First-principles data

Formula & Case & Method & Mean net Bader charge of Zn [e] & Mean net Bader charge of Hf [e] & Mean net Bader charge of Zr [e] & Mean net Bader charge of O [e] \\
\hline
Hf0.5Zr0.5O2:Zn (Pca2₁, 3.12% cation-site substitution, 1.56% of O sites vacant for charge balance) & clamped to the polar phase's (111) plane at +2% biaxial strain, in its own lowest orientation, one quasi-random Zr16Hf15ZnO63 cell & r2SCAN+rVV10 & 1.36 & 2.73 & 2.69 & -1.35 \\